RuMgNaCl6 (P-31c)
functional: r2SCAN
EFG V_zz (Cl): 14.0 ×10²¹ V/m²
(V_xx − V_yy)/V_zz at the Cl site: 0.67
Cl NQCC (absolute value): 27.7 MHz
frequency of the uppermost Cl NQR line: 14.9 MHz

TiRhLiO4 (Imma)
functional: r²SCAN shifted to the HSE06 gap
long-wavelength limit of the optical refractive index n_∞: 2.31
optical dielectric constant: 5.35
optical constant n at 589 nm: 2.43
zero-frequency electronic birefringence Δn(0): 0.063
birefringence Δn at 589 nm: 0.086
V-number: 13

ZnTi3C2 MAX phase
functional: r2SCAN
mean net atomic charge of Ti from Bader analysis: 1.60 e
mean net atomic charge of Zn from Bader analysis: -0.87 e
mean net atomic charge of C from Bader analysis: -1.96 e

Sc2CsCl7 (P2_1/m)
functional: r²SCAN + spin-orbit coupling
SOC-induced valence-band spin splitting: 0.00 meV
α (VB spin splitting): 0.00 eV Å
spin splitting Δ_CB: 0.00 meV
k-linear conduction-band spin-splitting coefficient: 0.00 eV Å

Al4Fe3Mn2 (P-3m1)
functional: r2SCAN
ρ_calc: 5.44 g/cm3

RhEr2Si3 (P6_3/mmc)
functional: r2SCAN
n(Er 5d) per atom summed over filled states: 2.2
occupied Er 5d band centre relative to E_F: -2.85 eV
n(Rh 4d) per atom summed over filled states: 8.4
occupied Rh 4d band centre relative to E_F: -2.86 eV
n(Si 3p) per atom summed over filled states: 2.9
occupied Si 3p band centre relative to E_F: -3.63 eV

Na3NpO6 (P2_1/c)
functional: HSE06
computed lowest direct bandgap: 2.56 eV
computed band gap in the presence of spin-orbit coupling: 2.30 eV
computed direct band gap with SOC: 2.35 eV

Na3Mn2CrSe6 (C2/m)
functional: r2SCAN
DOS(E_F): 0.32 per eV per atom

Sr5Te4S (I4/mmm)
functional: r²SCAN+rVV10
electron band mass: 0.38 m_e

Bi2ZnSr2 (Ibam)
functional: HSE06
computed lowest direct bandgap: 0.74 eV
computed band gap in the presence of spin-orbit coupling: 0.00 eV

Cr2ScC2 (Fddd)
functional: r2SCAN
ρλ product along the least favorable axis: 34.9 ×10⁻¹⁶ Ω m²

InK2CsO3 (C2/m)
functional: r2SCAN
electron m* at 8° relative to [101]: 0.41 m_e
electron effective mass along b: 0.43 m_e
electron m* at 5° relative to [10−1]: 0.50 m_e

NH8LiP2O8 (P2_1/c)
functional: r²SCAN+rVV10
bulk modulus B_0: 36 GPa

Pt5Ni2Si (Pbam)
functional: r2SCAN
net spin moment: 0.00 μB per atom

IrNiZr (P6_3/mmc)
functional: r2SCAN
bulk modulus B_0: 221 GPa

VHfO4 (P2/c)
functional: r²SCAN+U
hydrostatic pressure coefficient of the energy gap: -3.0 meV/GPa
computed volumetric deformation potential of the energy gap: 0.72 eV
computed change in the smallest direct energy gap per unit volumetric strain: 0.88 eV
d ln M/d ln V: 0.40
bulk modulus (K): 242 GPa

Tl3Sc2USe6 (C2/m)
functional: HSE06
computed band gap E_g: 1.25 eV

Zn3Mo4Nb2C3 (C2/c)
functional: r2SCAN
EFG V_zz (Nb): 6.81 ×10²¹ V/m²
(V_xx − V_yy)/V_zz at the Nb site: 0.17
Nb NQCC (absolute value): 52.7 MHz
frequency of the uppermost Nb NQR line: 8.76 MHz

CoFr2F6 (Fm-3m)
functional: HSE06
computed lowest direct bandgap: 3.78 eV
computed band gap in the presence of spin-orbit coupling: 3.55 eV

HfNa2KCl8 (P2/m)
functional: r²SCAN+rVV10 shifted to the HSE06 gap
absorption threshold for vertical transitions at α = 10 μm⁻¹: 1.71 eV
ideal solar cell efficiency η (thickness L = 0.5 μm, direct absorption): 28.2 %

Ni7Ge4 (P-6m2)
functional: r2SCAN
DOS(E_F): 0.63 per eV per atom

AgRhCa4 (C2/c)
functional: r2SCAN
remark: metallic, and in good metals electrons carry most of the heat
bulk-to-shear modulus ratio: 2.50
longitudinal sound velocity v_L: 3.64 km/s
transverse speed of sound: 1.86 km/s
average elastic wave velocity v_m: 2.08 km/s
T_D: 201 K
minimum lattice contribution to the thermal conductivity: 0.43 W/m·K

Mo2PrSbO9 (C2/c)
functional: r2SCAN
enthalpy of formation: -2.37 eV atom⁻¹

Ti2Co5SiB2 (P4/mbm)
functional: r2SCAN
computed energy gap E_g in the insulating spin channel: 0.34 eV